First-principles data

Crystal, Space group, Functional, Remark, Energy of mixing from GaAs and GaSb in the P42/mnm structure [meV/atom]
orthorhombic As3Ga4Sb, "Amm2, No. 38", WC, doubtful: it includes the strain energy of another functional's geometry, 19.72
orthorhombic AsGa2Sb, "Cmmm, No. 65", r2SCAN+D3(BJ), doubtful: it includes the strain energy of another functional's geometry, 17.90